Computed values

HSEsol gives the (110) surface of tetragonal Sc4TiIr5 [P4/mmm] (slab thickness = 8.7 Å) a mean density of states in a window of roughly ±0.2 eV centred on E_F of 0.491 states/eV per atom.
GGA-PBEsol gives the (001) surface of orthorhombic Hf2ZrNi [Pnma] (slab thickness = 8.6 Å) a mean density of states in a window of roughly ±0.2 eV centred on E_F of 1.115 states/eV per atom.
optPBE-vdW predicts that SnTe5 [P2/m] has a mean density of states in a window of roughly ±0.2 eV centred on E_F of 0.456 states/eV per atom.
mBEEF gives a (001)-cut slab of SrIr4Ga2Ge4 (slab thickness of about 9 Å, indexed in the ordered cell, Ge atoms nearest the surface replaced with Pb) a mean density of states in a window of roughly ±0.2 eV centred on E_F of 0.386 states/eV per atom.
HSEsol+SOC predicts that HfTiNbN3 [P3m1] has a mean density of states in a window of roughly ±0.2 eV centred on E_F of 0.324 states/eV per atom.
HSE predicts that tetragonal SrCuAsF [P4/nmm] has a mean density of states in a window of roughly ±0.2 eV centred on E_F of 0.252 states/eV per atom.
HSEsol predicts that a (111) film of Mn3Rh (about 8 Å thick, with Fe for the outermost Mn) (remark: doubtful: the cells may be in different spin or electronic states, so their differences needn't come from the stated change) has a mean density of states in a window of roughly ±0.2 eV centred on E_F of 0.398 states/eV per atom.
optB88-vdW predicts that the (10-10) surface of hexagonal Sc3Pt2Ga3 [P-62m] (slab thickness = 18.3 Å) has a mean density of states in a window of roughly ±0.2 eV centred on E_F of 0.593 states/eV per atom.
HSE predicts that cubic MgYAuAg [F-43m] has a mean density of states in a window of roughly ±0.2 eV centred on E_F of 0.508 states/eV per atom and an average v_F of 7.068 10⁵ m/s.
GGA-PBEsol gives the (111) surface of Ti6Sn2O [Fm-3m] (9.5 Å film) a mean density of states in a window of roughly ±0.2 eV centred on E_F of 1.386 states/eV per atom.
BEEF-vdW gives the (100) surface of tetragonal CeOs2Si2 [I4/mmm] (slab thickness = 4.2 Å) (remark: doubtful) a mean density of states in a window of roughly ±0.2 eV centred on E_F of 1.496 states/eV per atom.
GGA-PBEsol gives tetragonal NbVCo2 [P4/mmm] (remark: doubtful) a mean density of states in a window of roughly ±0.2 eV centred on E_F of 1.120 states/eV per atom.
GGA-PBEsol gives the (110) surface of tetragonal Ta3Au [P4/mmm] (slab thickness = 7.1 Å) a mean density of states in a window of roughly ±0.2 eV centred on E_F of 1.045 states/eV per atom.
r²SCAN+D3(BJ) gives the (100) surface of W2IrRh [I4/mmm] (5.8 Å film) a mean density of states in a window of roughly ±0.2 eV centred on E_F of 0.871 states/eV per atom.
HSE gives Ca2LaN2 [R-3m] a mean density of states in a window of roughly ±0.2 eV centred on E_F of 0.132 states/eV per atom.
GGA-PBEsol predicts that a (0001)-cut slab of Au3Sb2 (around 8 angstroms thick, outermost gold swapped out for nickel) has a mean density of states in a window of roughly ±0.2 eV centred on E_F of 0.711 states/eV per atom.
HSE gives the (11-20) surface of rhombohedral MgSc4PdCu2 [R-3m] (slab thickness = 7.0 Å) a mean density of states in a window of roughly ±0.2 eV centred on E_F of 0.792 states/eV per atom.
r²SCAN+SOC gives the (0001) surface of rhombohedral La4Zn2In [R-3m] (slab thickness = 8.4 Å) a mean density of states in a window of roughly ±0.2 eV centred on E_F of 1.422 states/eV per atom.
GGA-PBEsol predicts that the (001) surface of HfZr2CN2 [I4/mmm] (13.8 Å film) has a mean density of states in a window of roughly ±0.2 eV centred on E_F of 0.258 states/eV per atom.
HSE predicts that the (110) surface of monoclinic ordered In0.5Ga0.5Bi [C2/m] (slab thickness = 4.3 Å) has a mean density of states in a window of roughly ±0.2 eV centred on E_F of 0.214 states/eV per atom.
GGA-PBEsol gives the (11-20) surface of ZrTiNb2N4 [P3m1] (6.0 Å film) a mean density of states in a window of roughly ±0.2 eV centred on E_F of 0.680 states/eV per atom.
HISS gives trigonal ordered Ba0.5Sr0.5PdP [P-3m1] a mean density of states in a window of roughly ±0.2 eV centred on E_F of 0.227 states/eV per atom.
r²SCAN predicts that tetragonal HfZrAuAg [P4mm] has a mean density of states in a window of roughly ±0.2 eV centred on E_F of 0.499 states/eV per atom and an average v_F of 4.755 10⁵ m/s.
GGA-PBEsol gives the (001) surface of orthorhombic LaY4P5 [Immm] (slab thickness = 10.0 Å) a mean density of states in a window of roughly ±0.2 eV centred on E_F of 0.303 states/eV per atom.
r²SCAN gives the (10-11) surface of Ag5Al2 [R-3m] (12.5 Å film) a mean density of states in a window of roughly ±0.2 eV centred on E_F of 0.298 states/eV per atom.
r²SCAN predicts that a (110)-cut slab of YAg2In (around 10 angstroms thick, outermost silver swapped out for copper) has a mean density of states in a window of roughly ±0.2 eV centred on E_F of 0.518 states/eV per atom.
r²SCAN gives the (100) surface of orthorhombic Nb3MoCN2 [Immm] (slab thickness = 6.5 Å) a mean density of states in a window of roughly ±0.2 eV centred on E_F of 0.483 states/eV per atom.
HSE gives the (001) surface of tetragonal Ti2Rh [I4/mmm] (slab thickness = 19.4 Å) a mean density of states in a window of roughly ±0.2 eV centred on E_F of 0.693 states/eV per atom.
HSE gives tetragonal V2MoAu [P4/nmm] a mean density of states in a window of roughly ±0.2 eV centred on E_F of 0.560 states/eV per atom.
HSE gives the (100) surface of Sn3Si6C [Imm2] (7.8 Å film) a mean density of states in a window of roughly ±0.2 eV centred on E_F of 0.134 states/eV per atom.
GGA-PBEsol gives the (110) surface of tetragonal TiNi2Cu [P4/mmm] (slab thickness = 10.7 Å) a mean density of states in a window of roughly ±0.2 eV centred on E_F of 0.461 states/eV per atom.
N12-SX gives a (100) film of Zr2AlSi2 (about 8 Å thick (on the ordered crystal's own axes)) a mean density of states in a window of roughly ±0.2 eV centred on E_F of 0.347 states/eV per atom.